Calculated properties

[r2SCAN + T-matrix and Boltzmann transport] GaInZnO4 (No. 160), Pb_Ga center, ordered cell, q = +1, no phonon-electron scattering, isotropic average (remark: this method missed its lab check on dopants that give free carriers; the defect's scattering is probably a little low; the real, disordered material conducts heat much less well): k_L (300 K, defect conc. 1e17 cm⁻³) = 24.0 W/(m·K), lattice thermal conductivity at 300 K for a defect concentration of 1 × 10¹⁸ cm⁻³ = 23.9 W/(m·K), phonon thermal conductivity at 300 K and a defect density of 1 × 10¹⁹ cm⁻³ = 22.9 W/(m·K), 300 K lattice thermal conductivity at a defect density of 1E20 cm-3 = 18.1 W/(m·K), κ_ph (T = 300 K, n_def = 1 × 10²¹ cm⁻³) = 9.89 W/(m·K)
[HSE06 on r2SCAN geometries] amorphous Ga2O3, O atom (bonded to 3 Ga; 2.94 Å from the defect) at an O vacancy (charge +2; the missing O was bonded to 3 Ga; nearest metals Ga at 1.8 Å, Ga at 2.1 Å, Ga at 2.4 Å, Ga at 2.8 Å and Ga at 3.3 Å) (remark: such values missed their lab check; a learned potential made the glass; the structure isn't a minimum in HSE06; includes a lasting rearrangement of the glass; the sign means little, as η is near 1): electric quadrupole coupling constant C_Q of the O-17 nucleus = 4.78 MHz
[HSE06] 4H-SiC (P63mc), Mg on Si's site next to O on C's site, 4H polytype, charge +1, spin 1/2, on the hexagonal site of C and the quasi-cubic site of Si, about C1 symmetry, nucleus: Si with 4 C at 1.86 to 1.90 Å, 1.86 Å from the atom with the most spin: spin-up minus spin-down electron count in the atom's Voronoi cell = 0.007 electrons, integrated s spin density inside the atomic PAW sphere = -0.003 electrons, p contribution to the site's PAW-sphere spin magnetisation = -0.005 electrons, d-orbital spin population in the atom's PAW sphere = 0.010 electrons
[r2SCAN-D4/SMD//B3LYP-D4 with no outer waters] the aqueous conversion of [Ce(C3H2O4)3(H2O)2]³⁻ (distorted square antiprismatic, doublet, ligand bound by 6 carboxyl O) to [Ce(C3H2O4)3]³⁻ (octahedral, doublet, ligand bound by 6 carboxyl O), balanced by liquid water; ligand, in any protonation state: malonate (remark: not checked against measurements; Ce's f orbital was held fixed, which can move it by several kJ/mol): standard Gibbs energy change (ΔG°, 25 °C) = 2.0 kJ mol⁻¹